First-principles data

## Pb2TeS (R-3m)
HSE06 results
calculated VBM–CBM gap: 1.0 eV

## ZrMnCu4 (F-43m)
r2SCAN results
remark: metallic, and in good metals electrons carry most of the heat
ratio of bulk to shear moduli (K/G): 2.10
longitudinal sound velocity: 5.32 km/s
speed of sound (transverse waves): 2.87 km/s
mean sound speed: 3.21 km/s
Debye temp.: 397 K
lower limit of lattice thermal conductivity: 1.1 W/mK

## CeF6Hg (No. 225)
r2SCAN results
atomic volume: 22 A^3/atom

## F6MgNaRh (No. 163)
r²SCAN shifted to the HSE06 gap results
long-wavelength index of refraction: 1.51
electronic contribution to the dielectric constant: 2.29
index of refraction n for 589 nm light: 1.53
optical birefringence (λ → ∞): 0.045
birefringence (λ = 589 nm): 0.048
Abbe value: 56

## B2Ba2CaPt7 (No. 166)
r2SCAN results
DOS at the Fermi level: 0.17 per eV per atom

## O6PbTi2 (No. 12)
r2SCAN results
ratio of bulk to shear moduli (K/G): 2.44
longitudinal sound velocity: 6.36 km/s
speed of sound (transverse waves): 3.27 km/s
mean sound speed: 3.67 km/s
Debye temp.: 476 K
lower limit of lattice thermal conductivity: 1.4 W/mK

## K4Np3PuSe8 (No. 166)
r²SCAN+rVV10 results
spontaneous magnetization: 0.41 T

## Ca2CeH8 (No. 71)
r2SCAN results
mean atoms-in-molecules (AIM) basin volume for Ca: 12.7 Å3
mean atoms-in-molecules (AIM) basin volume for Ce: 17.6 Å3
mean atoms-in-molecules (AIM) basin volume for H: 8.6 Å3

## CuGeSe7Y3 (No. 173)
r2SCAN results
yttrium 4d occupation number per atom: 1.8
copper 3d occupation number per atom: 9.7
DOS-weighted average of E − E_VBM over occupied Cu 3d states: -1.76 eV
germanium 4s occupation number per atom: 1.3
DOS-weighted average of E − E_VBM over occupied Ge 4s states: -9.72 eV
germanium 4p occupation number per atom: 2.2

## Al8HfY3 (No. 160)
r2SCAN results
DOS at EF with SOC: 0.37 per eV per atom
cohesive energy including spin-orbit coupling: 4.45 eV per atom

## STi2Zr (No. 63)
r2SCAN results
atomic volume: 16 A^3/atom

## CdH6LaRe (No. 216)
r²SCAN + spin-orbit coupling results
hole-band spin splitting: 420 meV
magnitude of the conduction-band spin splitting: 0.00 meV

## CaLaPt4Sn2 (No. 187)
r2SCAN results
tin 5s occupation number per atom: 1.4
occupied Sn 5s band center relative to the Fermi level: -8.04 eV
tin 5p occupation number per atom: 2.8
occupied Sn 5p band center relative to the Fermi level: -3.61 eV

## AuGdPb (No. 216)
r2SCAN results
real part of the dielectric function at 633 nm: 5.8
ε2 at 633 nm: 27

## N3PPu3 (No. 148)
r2SCAN results
Vzz at the P nucleus: -0.35 ×10²¹ V/m²
asymmetry parameter η of the P EFG tensor: 0.00
Vzz at the N nucleus: -0.57 ×10²¹ V/m²
asymmetry parameter η of the N EFG tensor: 0.91
size of the N NMR quadrupolar coupling CQ: 0.284 MHz
N NQR frequency ν_NQR (highest line): 0.277 MHz

## F13Ti2 (No. 2)
r²SCAN+rVV10 results
Vzz at the Ti nucleus: 3.73 ×10²¹ V/m²
asymmetry parameter η of the Ti EFG tensor: 0.52
size of the Ti NMR quadrupolar coupling CQ: 22.3 MHz
Ti NQR frequency ν_NQR (highest line): 4.65 MHz